First-principles data

CAM-B3LYP run on ordered Mg0.4Cd0.2Hg0.4Te (No. 20) (remark: doubtful: it includes the strain energy of another functional's geometry) finished: energy relative to the C222 order = -0.175 meV/atom
DFT-HSE06 run on Ta2Ni3PdAu2 (Ibam), Ibam order with 50% unlike pairs (remark: doubtful: it includes the strain energy of another functional's geometry) finished: energy relative to the C222 order = -9.151 meV/atom
DFT-HSE06 run on NiCo3Lu2Si4 (No. 72), ordered, space group Ibam, 50% unlike pairs (remark: doubtful: it includes the strain energy of another functional's geometry) finished: energy relative to the C222 order = -0.829 meV/atom
DFT (LDA) run on Mn2Al3Ga3 (P2/m) (remark: doubtful: it includes the strain energy of another functional's geometry) finished: energy relative to the C222 order = 5.032 meV/atom
DFT-HSE06 run on AlGa3In2As6 (No. 1), ordered, space group C2, 43% unlike pairs (remark: doubtful: it includes the strain energy of another functional's geometry) finished: energy relative to the C222 order = -0.947 meV/atom